{"formula": "fluorite-type SrCl2", "sg": "Fm-3m", "case": "+2% biaxial strain in the (001) plane", "xc": "DFT (LDA)", "elastic strain energy [meV atom⁻¹]": 5.806, "average in-plane stress (tensile positive) [GPa]": 1.711}
{"formula": "α-Ga", "case": "[100] axis strained uniaxially by -0.5%", "xc": "DFT (PBEsol)", "remark": "doubtful: the k-mesh, or the interpolation on it, may be too coarse", "elastic strain energy [meV atom⁻¹]": 0.104, "uniaxial stress (tension positive) [GPa]": -0.167}
{"formula": "β-CSi", "case": "[110] axis strained uniaxially by -2%", "xc": "Vashishta (force field)", "elastic strain energy [meV atom⁻¹]": 4.459, "uniaxial stress (tension positive) [GPa]": -6.930}
{"formula": "N2SiZn", "sg": "P3m1, trigonal", "case": "biaxially strained by -2% in the (0001) plane", "xc": "PET-OMat-S (machine-learned potential)", "elastic strain energy [meV atom⁻¹]": 10.20, "average in-plane stress (tensile positive) [GPa]": -7.826}
{"formula": "Br2CsF", "sg": "P4/mmm, tetragonal", "case": "(001) in-plane biaxial strain of +3%, no out-of-plane cell relaxation", "xc": "AM05", "elastic strain energy [meV atom⁻¹]": 5.044, "average in-plane stress (tensile positive) [GPa]": 0.727}
{"formula": "B1 FK", "case": "biaxially strained by -1.5% in the (001) plane", "xc": "PET-OMat-S (machine-learned potential)", "elastic strain energy [meV atom⁻¹]": 1.995, "average in-plane stress (tensile positive) [GPa]": -1.121}
{"formula": "AsB2N", "sg": "P-4m2, tetragonal", "case": "+3% strain along the [110] axis, no transverse cell relaxation", "xc": "DFT (PBEsol)", "elastic strain energy [meV atom⁻¹]": 9.639, "uniaxial stress (tension positive) [GPa]": 11.02}
{"formula": "AlGaInN3", "sg": "P3m1, trigonal", "case": "(0001) in-plane biaxial strain of -2.4%, no out-of-plane cell relaxation", "xc": "LAK", "elastic strain energy [meV atom⁻¹]": 19.54, "average in-plane stress (tensile positive) [GPa]": -10.45}